DFT results

Calculations on HfAuAl intermetallic (P6<sub>3</sub>/mmc) with r2SCAN meta-GGA yield an energy of formation of -0.58 eV per atom. With HSE06 hybrid DFT, we obtain for HfTi<sub>3</sub>Pd<sub>2</sub> intermetallic (P4mm) (remark: doubtful: it includes the strain energy of another functional's geometry) an energy of formation of -0.51 eV per atom.